Simulation summary

Task: estimate the PBEsol on r2SCAN+rVV10 geometries result for Sr₃Ti₂O₇:La,Na (RP structure, 1 La_Sr and 1 Na_Sr per 2 f.u.) (lowest arrangement found, stress-free, space group P1, the ideal Ruddlesden-Popper cell's axes a ≤ b) (remark: not checked against measurements).
Answer: mean Born effective charge Z*aa of Sr 2.41 e, average Born dynamical charge of Sr along b 2.44 e, mean Born effective charge Z*cc of Sr 2.82 e, mean Born effective charge Z*aa of La 4.29 e, average Born dynamical charge of La along b 4.21 e and mean Born effective charge Z*cc of La 3.56 e

Q: What does harmonic transition-state theory on optB88-vdW//rev-vdW-DF2 give for Mo(CO)₃* → Mo(CO)₂* + CO* on Mo(321) (remark: the same calculation in rev-vdW-DF2 missed its lab check on barriers)?
A: The log₁₀ of the forward rate constant kf (s⁻¹) at 200 °C is 8.8, the log₁₀ of the forward rate constant kf (s⁻¹) at 300 °C is 9.5, the log₁₀ of the forward rate constant kf (s⁻¹) at 400 °C is 10.1 and the common logarithm of the rate constant of the back reaction in s⁻¹ per site, at 300 °C and unit coverages is 7.3.

Q: What does CCSD(T)//PBE0-D3(BJ) give for the gas-phase reaction HfEt(NMe2)3 → HfEt(NMe2)2 + NMe2 (remark: not checked against measurements)?
A: The bond dissociation enthalpy at 298 K is 412.8 kJ mol⁻¹.

Task: estimate the r2SCAN+rVV10 result for the etch reaction InF3(s) + 3 Hacac(g) → In(acac)3(g) + 3 HF(g) of bulk InF3 (R-3c).
Answer: overall reaction energy per atom removed 1.98 eV

Q: What does ωB97M-V//ωB97X-D3(BJ) give for the polar dissociation of an isolated NBr₃ molecule to NBr₂⁺ and Br⁻ by electron impact (remark: not checked against measurements)?
A: The thermochemical reaction threshold ΔE(0 K) is 7.47 eV.

Q: What does HSE06 hybrid DFT give for iron on the cadmium site in zincblende cadmium monosulfide (F4̄3m, cubic)?
A: The shortest Fe–S separation, defect charge +1 is 2.33 Å, the Δr(Fe) from the lattice site, q = +1 is 0.01 Å, the shortest Fe–S separation, defect charge 0 is 2.41 Å and the Δr(Fe) from the lattice site, q = 0 is 0.03 Å.

Task: estimate the LAK + defect scattering theory result for the ruthenium self-interstitial in Ru₂Si (Pnma, orthorhombic) (forcing a single Si atom off its regular site) (remark: not checked against measurements; less reliable, as a host atom has left its site; may depend on the cell's size).
Answer: direction-averaged residual resistivity per atomic percent in the dilute limit 117 μΩ cm per at.%

Task: estimate the PBEsol on HSE06 geometries result for a pair made of a hafnium vacancy and an oxygen vacancy in ordered Hf₀.₅Zr₀.₅O₂ (Pc, monoclinic) (polar orthorhombic phase, Hf and Zr in alternate (001) planes, charge -3, spin 1/2, on the O site with 2 Hf and 1 Zr at a mean 2.11 Å, about C1 symmetry, nucleus: Zr with 7 O at 2.04 to 2.28 Å, 3.55 Å from the atom with the most spin) (remark: hardly checked against measurements for such a metal; much of the isotropic part may be the PAW potential's error; the isotropic part is numerically unsure by about 3 MHz; the orbital term is left out, and may be large; the isotropic part lacks core polarization).
Answer: isotropic hyperfine parameter a for zirconium-91 -16.5 MHz

Task: estimate the rev-vdW-DF2 result for the reaction Me-amd* + N2H4* → HMe-amd* + NH2NH* on Ir(111) (HMe-amd: N,N'-dimethylacetamidine, Me-amd: N,N'-dimethylacetamidinate) (remark: not checked against measurements).
Answer: energy change of the surface reaction, each species adsorbed on its own -0.19 eV

Task: estimate the LAK result for Mg2Rh (I4/mmm) (r2SCAN structure).
Answer: product of bulk resistivity and electron mean free path for current along a, with constant mean free path 15.2 ×10⁻¹⁶ Ω m², (ρ₀λ)_c, constant mean free path 10.6 ×10⁻¹⁶ Ω m² and ρ0λ from the directionally averaged conductivity in the constant-mean-free-path approximation 13.2 ×10⁻¹⁶ Ω m²

Q: What does harmonic transition-state theory on rev-vdW-DF2 give for CH₂CCH₂* + O* → CH₂CCH* + OH* on Ru(101̄1) (remark: this method missed its lab check on barriers)?
A: The log10(kf/s⁻¹) at 200 °C, per site at unit coverages is 1.1, the log10(kf/s⁻¹) at 300 °C, per site at unit coverages is 3.2, the log10(kf/s⁻¹) at 400 °C, per site at unit coverages is 4.7 and the common logarithm of the rate constant of the back reaction in s⁻¹ per site, at 300 °C and unit coverages is 3.8.

Task: estimate the ωB97M-V//ωB97X-D3(BJ) result for the gas-phase dissociative ionization e⁻ + MoCpCl(CO)3 → MoCp(CO)3 + Cl⁺ + 2 e⁻ (remark: not checked against measurements).
Answer: thermochemical reaction threshold ΔE(0 K) 16.17 eV

Task: estimate the r2SCAN+rVV10 result for monoclinic P21/c HfO₂ co-doped with Lu (3.12%) and Nb (3.12%) on the cation sublattice (zero stress, one Hf₃₀LuNbO₆₄ special quasirandom structure (SQS)).
Answer: effective coordination number of Lu 6.8, mean interatomic distance from Lu to its bonded neighbors 2.216 Å, effective coordination number of Hf 6.7, mean interatomic distance from Hf to its bonded neighbors 2.126 Å, effective coordination number of Nb 6.5 and mean interatomic distance from Nb to its bonded neighbors 2.042 Å

Task: estimate the HSE06 on r2SCAN geometries result for an O atom (bonded to 2 In and 1 Zn at 1.99 to 2.09 Å) in a-InGaZnO (In:Ga:Zn = 1:3:2) (defect-free, melt-quenched sample 2) (remark: such values missed their lab check; a learned potential made the glass).
Answer: ¹⁷O NMR quadrupolar coupling parameter C_Q 6.27 MHz

Q: What does r2SCAN meta-GGA give for S substituting for W at the coincidence interface of tetragonal WSi₂(110) with Ti-terminated TiN(111) (most open W site substituted (one solute per 0.71 nm²), 4:9 commensurate cells, misorientation 0.2°, TiN strains 1.2% and 0.4%) (remark: not checked against measurements; an idealized interface, with no sites tried inside the TiN; the solute relaxes over 1 Å off that site)?
A: The solute binding energy relative to a substitutional site in bulk WSi₂, negative if bound is -3.48 eV.

Q: What does r2SCAN meta-GGA give for an O atom (bonded to 3 In and 1 Zn; 2.60 Å from the defect) at an O vacancy holding one H (charge +1; as H on metal; the missing O was bonded to 3 In and 1 Zn; nearest metals Zn at 1.6 Å, In at 2.1 Å, In at 2.6 Å, Zn at 3.0 Å and In at 3.0 Å) in a-InGaZnO (In:Ga:Zn = 5:1:3) (remark: not checked against measurements; a learned potential made the glass; without the cell's charged background, about 0.2 eV higher per unit of positive charge; with the core hole its sign may differ)?
A: The ΔEB(O 1s, initial state) with respect to the pristine-film O average is 0.31 eV and the initial-state chemical shift of the O 1s XPS binding energy from the same atom's defect-free value is 0.43 eV.

Q: What does r2SCAN meta-GGA give for molybdenum on the yttrium site in YAG (yttrium aluminium garnet) (Ia3̄d, cubic)?
A: The shortest Mo–O separation, defect charge +3 is 2.04 Å, the Δr(Mo) from the lattice site, q = +3 is 0.02 Å, the shortest Mo–O separation, defect charge 0 is 2.16 Å, the Δr(Mo) from the lattice site, q = 0 is 0.07 Å, the shortest Mo–O separation, defect charge -1 is 2.32 Å and the Δr(Mo) from the lattice site, q = -1 is 0.05 Å.

Task: estimate the ωB97M-V//ωB97X-D3(BJ) result for gaseous AlI3 (name: aluminium triiodide).
Answer: I 5p contribution to the hole orbital after ionisation without geometry relaxation 100 % and √⟨r²⟩ of the orbital emptied upon vertical ionization 2.8 Å

Q: What does RPBE + transition-state theory with r2SCAN vibrations give for the Sc vacancy on Al-terminated L12 Al3Sc(110) (ideal surface with the energetically preferred termination) (remark: the same calculation in r2SCAN missed its lab check on pure metals' adatoms; a lower path may exist)?
A: The log10[Dd (cm²/s)] along [001] at T = 300 °C is -17.2, the decimal logarithm of the thickness-weighted surface mass diffusivity δD in cm³/s at 100 °C, [001] direction, in the stoichiometric crystal is -45.8, the decimal logarithm of the thickness-weighted surface mass diffusivity δD in cm³/s at 300 °C, [001] direction, in the stoichiometric crystal is -32.2 and the decimal logarithm of the thickness-weighted surface mass diffusivity δD in cm³/s at 400 °C, [001] direction, in the stoichiometric crystal is -28.4.

Q: What does DFT (PBEsol) give for anatase TiO₂ co-doped with 1 Al and 1 Sb on Ti sites per 16 formula units (lowest-energy config. found, stress = 0, s.g. Pmm2, ideal-anatase axes a ≤ b) (remark: not checked against measurements; includes local shifts around the defects)?
A: The polar displacement parallel to a averaged over titanium sites is 0.000 Å, the b component of the average Ti polar displacement is 0.000 Å, the polar displacement parallel to c averaged over titanium sites is 0.007 Å and the ionic polarization P_ion (nominal charges) is 0.6 μC/cm².

Task: estimate the B3LYP-D4/C-PCM result for the transition state in the aqueous cleavage of the Nb-N bond of NbO(OH)2-NHNbO(OH)2 (a cluster model of the oxidised surface of a nitride of Nb) by water (3 further explicit waters, in pure water, hydrolysis; at this point: Nb-N breaks).
Answer: Nb(central)–N(leaving) bond length 3.134 Å and unsigned wavenumber of the imaginary mode 57 cm-1

Q: What does rev-vdW-DF2 give for an ordered monolayer of the carboxylic acid C19H38O2 (R-COOH → RCOO* + ½ H2, R = octadecyl) on bare Cu(100) (5.26 molecules per nm², 2 per cell) (remark: this kind of calculation missed its lab check; such changes were mostly too negative)?
A: The coating-induced work function change is -0.82 eV.

Task: estimate the transition-state theory on HSE06-D3(BJ)//r2SCAN+rVV10 with a CCSD(T) cluster correction result for the etch step (*N)2(*NH)Si(OH) + HF(g) + HF(g) → (*N)2SiF(OH)···*NH2 + HF(g) (HF adding across the Si-N back bond (to *NH), with a second HF as the proton's relay) on (0001)-oriented β-Si₃N₄ covered by OH and NH species at respective areal densities of 6.0 and 6.0 per nm² (cell area 1.50 nm²) (remark: r2SCAN+rVV10 missed its lab check on barriers; a higher saddle may lie on the way; the products lie above the transition state; the surface is metastable, as it has a lower form).
Answer: log10(k/s⁻¹) for barrier crossing from the adsorbed state at 25 °C -6.2, log10(k/s⁻¹) for barrier crossing from the adsorbed state at 250 °C 1.6 and log10(k/s⁻¹) for barrier crossing from the adsorbed state at 600 °C 5.6

Q: What does B3LYP-D4/C-PCM with no outer waters give for aqueous-phase [Pt(C₅H₇O₂)(H₂O)₂]+ (square planar, singlet, ligand bound by 2 carbonyl O; ligand, in any protonation state: acetylacetonate)?
A: The d(O–H) of the most positively charged hydrogen is 0.975 Å, the E_ZPE is 430.9 kJ mol⁻¹ and the ligancy of Pt is 4.

Q: What does PBEsol on r2SCAN geometries give for the antiphase boundary on (110) in cobalt monoaluminide (Pm3̄m, cubic) (R = 1/2[11̄1], after in-plane translation from the ideal configuration, in-plane biaxial strain ε = +2%) (remark: the same calculation in r2SCAN missed its lab check)?
A: The fault energy per unit area is 1074 mJ/m².

Q: What does r2SCAN+rVV10//rev-vdW-DF2 give for bond scission in SiBr₂I* yielding SiBr₂* + I* on Si-terminated TiSi(210) (axes chosen so that b < c < a) (remark: the same calculation in rev-vdW-DF2 missed its lab check; no saddle, as the path falls straight to the products)?
A: The activation energy along the proposed path, from the adsorbed reactant is 0.06 eV.

Q: What does rev-vdW-DF2 give for the elementary step Rh(CH₂CHCH₂)* + H* ⟶ Rh* + CH₃CHCH₂* on Al/Rh-terminated RhAl(110) (remark: this method missed its lab check; the saddle is only one stage's, and another may be higher; DFT didn't follow the whole path)?
A: The activation energy relative to the separately adsorbed reactants is 0.71 eV.

Task: estimate the r2SCAN meta-GGA result for Pca2₁ Hf₀.₅Zr₀.₅O₂ with Ca on 6.25% and W on 6.25% of the cation sites (zero stress, single Hf₁₄Zr₁₄Ca₂W₂O₆₄ SQS, lowest-energy unconstrained switching path found, 32 f.u. reversed) (remark: not checked against measurements).
Answer: transition-state energy for polarization switching, relative to the initial polar state 18.3 meV per formula unit

Q: What does r2SCAN+rVV10 give for a free-standing (100) film of 6 cation layers cut from non-polar orthorhombic (Pbcn) HfO2 (indexed on a 4.9 × 5.7 × 5.2 Å cell, with 1 H2O taken up on each face per 30 Å² cell) (remark: not checked against measurements)?
A: The relative energy (references: bulk monoclinic P21/c and free H₂O, 0 K) is 463.7 meV per cation and the polymorph energy of the bulk from which the slab was cut, measured from the monoclinic (P21/c) bulk is 120.4 meV per cation.

Task: estimate the r2SCAN meta-GGA result for Hf (hcp) bicrystal with a (112̄7) symmetric tilt boundary, rotation axis [11̄00] (remark: not checked against measurements; may depend on the cell's size).
Answer: ideal work of separation 3.32 J/m²

Task: estimate the r2SCAN+rVV10 result for InMe3 adsorbed on α-cristobalite SiO2(101) with 4.9 Si-CH3 per nm² (0.61 intact molecules per nm²).
Answer: q_ads (Bader, net) 0.02 e and adsorption-induced change in vacuum level, ΔE_vac 0.06 eV

Q: What does ωB97M-V//ωB97X-D3(BJ) give for the gas-phase reaction Co(OH)₂⁻ → Co(OH) + OH⁻ (remark: not checked against measurements; spin-contaminated)?
A: The E_diss at 0 K is 3.83 eV.